Calculated properties

InPd₂Sb [P2₁], on the lattice of Ni2InSb by DFT-PBE → mean NN distance 2.624 angstrom, avg. NN distance at the Pd site (7 neighbors) 2.711 angstrom
C₂Ge₂Si₃Sn [Cm], +1% biaxial strain in the (010) plane, other dimensions held by DFT-PBE → mean NN distance 2.099 angstrom, shortest Ge–neighbor distance in the first coordination shell 2.516 angstrom, longest Ge–neighbour distance in the first coordination sphere 3.057 angstrom
Mo₂SSe₃, freestanding sheet, -0.8% biaxial strain in its plane by DFT-r2SCAN → mean NN distance 2.463 angstrom, height difference Δz between the highest and lowest atoms 3.382 angstrom, shortest Se–neighbor distance in the first coordination shell 2.520 angstrom, longest Se–neighbour distance in the first coordination sphere 2.535 angstrom
C54 titanium disilicide [Fddd], +2.4% uniaxial strain along [010], other dimensions held by DFT-PBE → mean NN distance 2.546 angstrom, shortest Si–neighbor distance in the first coordination shell 2.538 angstrom, longest Si–neighbour distance in the first coordination sphere 2.852 angstrom
Al₂O₈SnZn₃ [Cm], on the lattice of Cd3Al2SnO8 by DFT-r2SCAN → mean NN distance 2.017 angstrom, average Zn-site bond length (first coordination sphere) 2.151 angstrom
CdCl₄Sn [C2/m], on the lattice of PbSnCl4 by rev-vdW-DF2 → mean NN distance 2.771 angstrom, avg. NN distance at the Cd site (6 neighbors) 2.761 angstrom
KSr2AsI2 [P-6m2], on the lattice of RbSr2AsI2 by DFT-PBEsol → mean NN distance 3.315 angstrom, avg. NN distance at the K site (6 neighbors) 3.512 angstrom
GaS, sheet by DFT-PBEsol (remark: doubtful) → mean NN distance 2.327 angstrom, avg. NN distance at the S site (3 neighbors) 2.327 angstrom
NbSe₈W₃, freestanding sheet by DFT-PBEsol → mean NN distance 2.531 angstrom, height difference Δz between the highest and lowest atoms 3.391 angstrom, unit cell dimension a 3.307 angstrom, cell parameter along the b axis 11.47 angstrom, avg. NN distance at the Se site (3 neighbors) 2.539 angstrom
titanium(IV) oxide [Fm3̄m], on the lattice of ZrO2 by DFT-PBEsol → mean NN distance 2.191 angstrom, avg. NN distance at the Ti site (8 neighbors) 2.191 angstrom
Ca₃Cl₂Cu₂O₄ [I4/mmm], +2.4% uniaxial strain along [001], other dimensions held by DFT-r2SCAN → mean NN distance 2.236 angstrom, shortest Ca–neighbor distance in the first coordination shell 2.466 angstrom, longest Ca–neighbour distance in the first coordination sphere 2.497 angstrom
HfN₅Nb₂Zr₂ [Cm], +3% uniaxial strain along [010], other dimensions held by DFT-PBEsol → mean NN distance 2.197 angstrom, shortest Hf–neighbor distance in the first coordination shell 2.159 angstrom, longest Hf–neighbour distance in the first coordination sphere 2.294 angstrom
lead(II) metavanadate [Pnma], +1.2% shear strain between [001] and [010] by DFT-PBEsol → mean NN distance 1.805 angstrom, shortest O–neighbor distance in the first coordination shell 1.615 angstrom, longest O–neighbour distance in the first coordination sphere 2.042 angstrom
Ge₂Sb₂Se₅ [Cm], +1.6% biaxial strain in the (010) plane, other dimensions held by DFT-r2SCAN → mean NN distance 2.621 angstrom, shortest Ge–neighbor distance in the first coordination shell 2.515 angstrom, longest Ge–neighbour distance in the first coordination sphere 3.400 angstrom
AgCo₂Ni [P4mm], on the lattice of FeCo2Ni by DFT-PBE → mean NN distance 2.401 angstrom, avg. NN distance at the Ag site (12 neighbors) 2.598 angstrom
CdSSeSn, freestanding sheet, on the lattice of SnGeSSe by DFT-PBEsol → mean NN distance 2.583 angstrom, height difference Δz between the highest and lowest atoms 2.819 angstrom, avg. NN distance at the Cd site (3 neighbors) 2.559 angstrom
Zr5TiN6 [C2/m], +4.5% uniaxial strain along [001], other dimensions held by DFT-PBEsol → mean NN distance 2.257 angstrom, shortest N–neighbor distance in the first coordination shell 2.257 angstrom, longest N–neighbour distance in the first coordination sphere 2.380 angstrom
Ba2ZrPbO6 [P4/mmm], on the lattice of Ba2ZrTiO6 by DFT-PBEsol → mean NN distance 2.198 angstrom, avg. NN distance at the Pb site (6 neighbors) 2.054 angstrom
Al5PAs2Sb2 [R3m], on the lattice of Ga5PAs2Sb2 by DFT-PBEsol → mean NN distance 2.466 angstrom, avg. NN distance at the Al site (4 neighbors) 2.517 angstrom
NbSi₄TaZr₂ [P2/m], +2% biaxial strain in the (100) plane, other dimensions held by DFT-r2SCAN → mean NN distance 2.639 angstrom, shortest Si–neighbor distance in the first coordination shell 2.611 angstrom, longest Si–neighbour distance in the first coordination sphere 2.723 angstrom
Li2Lu [Fd-3m], on the lattice of Li2La by DFT-PBEsol → mean NN distance 3.165 angstrom, avg. NN distance at the Lu site (16 neighbors) 3.549 angstrom
Na₂O₃Zn₂ [P4₃2₁2], +2% biaxial strain in the (100) plane, other dimensions held by DFT-r2SCAN → mean NN distance 2.064 angstrom, shortest Na–neighbor distance in the first coordination shell 2.341 angstrom, longest Na–neighbour distance in the first coordination sphere 2.555 angstrom
Zr3MoC4 [C2/m], +4.5% uniaxial strain along [001], other dimensions held by DFT-PBEsol → mean NN distance 2.282 angstrom, shortest C–neighbor distance in the first coordination shell 2.244 angstrom, longest C–neighbour distance in the first coordination sphere 2.429 angstrom
Ba₂O₉SrTi₃ [Amm2], -1.5% biaxial strain in the (001) plane, other dimensions held by DFT-PBEsol → mean NN distance 2.069 angstrom, shortest O–neighbor distance in the first coordination shell 1.884 angstrom, longest O–neighbour distance in the first coordination sphere 2.070 angstrom